DFT results

[GFN1-xTB (tight binding)] C1 N2 Ti3 (space group Immm, no. 71), -1.6% biaxial strain in the (001) plane: energy relative to the unstrained cell = 6.500 meV/atom, mean in-plane stress, positive in tension = -7.198 GPa
[PET-OMat-S (machine-learned potential)] Ag1 Bi1 Cu1 Sn1 (space group Pmm2, no. 25): bulk modulus = 60 GPa
[DFT-PBE] Cs2 Ni1 O2 (space group I4/mmm, no. 139), on the lattice of Rb2NiO2: magnetic moment = 0.40 μB/atom
[DFT-PBEsol] RhIrO4 (space group Cmmm), at 4 GPa: volume = 10.2 Å³/atom
[DFT (LDA)] ordered Sc₀.₅In₀.₅N (space group R3̄m, no. 166): hole mass (harmonic mean over directions) = 0.397 m_e, shear modulus (Hill average) = 116.1 GPa, Young's modulus (Hill average) = 293.9 GPa, elastic constant C11 = 409.2 GPa, elastic constant C12 = 123.3 GPa
[DFT-r2SCAN] Br2 Ca1 I1 Rb1 (space group Pmma, no. 51), +2.4% uniaxial strain along [001]: calculated smallest direct gap = 4.026 eV
[DFT-PBEsol] ordered PdTe₀.₅Se₁.₅ (space group P2₁, no. 4), +0.8% biaxial strain in the (010) plane: longest distance from Se to its first shell of neighbours = 2.664 Å, strain normal to the (010) plane = -0.890 %
[PET-MAD-S 1.6 (machine-learned potential)] double perovskite cesium sodium scandium chloride: bulk modulus = 23 GPa